Calculated properties

When Mn3GeAs4 (space group I-42m) is calculated with r²SCAN, the heat of formation is -0.2 eV/atom.

We ran r2SCAN+rVV10 on AlSi8As (space group R3m) and found that its heat of formation is -0.1 eV/atom.

When GaCrVO4F (space group C2/m) is calculated with r2SCAN+U, the heat of formation is -2.5 eV/atom.

When α-SrCN2 (space group Pnma) is calculated with r²SCAN, the heat of formation is -1.0 eV/atom. As measured, SrCN2 (phase not stated) has a formation enthalpy of -72.5 kcal/mol (298 K).

When CuGaCl4 (space group P-42c) is calculated with r2SCAN+D4, the heat of formation is -1.1 eV/atom.

When ZnInF3 (space group P63/mmc) is calculated with r²SCAN, the heat of formation is -2.2 eV/atom.

When Ni4Al3Ge (space group Im-3m) is calculated with r²SCAN, the heat of formation is -0.5 eV/atom.

We ran r²SCAN on L12 Pd3Pt (space group Pm-3m) and found that its heat of formation is 0.0 eV/atom.

We ran r²SCAN on LiNi3B2 (space group P6222) and found that its heat of formation is -0.3 eV/atom.

We ran r²SCAN on Na2PdH2 (space group I4/mmm) and found that its heat of formation is -0.3 eV/atom.

When Tl2ReTcS4 (space group P1) is calculated with r2SCAN+rVV10, the heat of formation is -0.6 eV/atom.

When Mo2SiAs (space group P-6m2) is calculated with GGA-PBEsol, the heat of formation is -0.3 eV/atom.

When Sc2MgB6 (space group Pmma) is calculated with r²SCAN, the heat of formation is -0.7 eV/atom.

We ran rev-vdW-DF2 on Li3(O2)F (space group P63/mmc) and found that its heat of formation is -2.0 eV/atom.

We ran r²SCAN on Y5CN4 (space group I4/mmm) and found that its heat of formation is -1.6 eV/atom.

When full-Heusler Ru2HfSn is calculated with r2SCAN+rVV10, the heat of formation is -0.7 eV/atom.

When Pt3S2 (space group R-3m) is calculated with r2SCAN+rVV10, the heat of formation is 0.2 eV/atom.

When VC (space group P63/mmc) is calculated with r2SCAN+rVV10, the heat of formation is -0.6 eV/atom. Measurements on VC (NaCl type, Fm-3m) find a formation enthalpy of -100.9 kJ/mol.

When MgW6O12 (space group R3) is calculated with GGA-PBEsol, the heat of formation is -2.1 eV/atom.

We ran r2SCAN+rVV10 on AlSbSiB3N3Te (space group P3) and found that its heat of formation is -0.9 eV/atom.

We ran r2SCAN+U on α-VO(SO4) and found that its heat of formation is -1.9 eV/atom. In the lab, VO(SO4) (phase not stated) shows a formation enthalpy of -312.5 kcal/mol (298 K).

We ran HSE on Sr2HfZrN4 (space group R-3m) and found that its heat of formation is -1.4 eV/atom.

We ran r2SCAN+rVV10 on Cu2ZnBr4 (space group I-42m) and found that its heat of formation is -0.6 eV/atom.

We ran vdW-DF-cx on IrTe2 (space group Pnma) and found that its heat of formation is -0.2 eV/atom.